First-principles data

WNb₃Si₂C₆ (space group P3m1), neutral vacant carbon site (site 1 of 6), 36-site supercell
functional: DFT-r2SCAN
mean outward shift of the defect site's first shell of neighbours: -0.016 Å
largest shift of a host atom: 0.560 Å

PbPdLu (space group P6̄2m)
functional: DFT-r2SCAN
density: 12.41 g/cm³
mean distance to the nearest neighbour: 2.894 Å
mean distance from Pd to its 9 nearest neighbours: 2.946 Å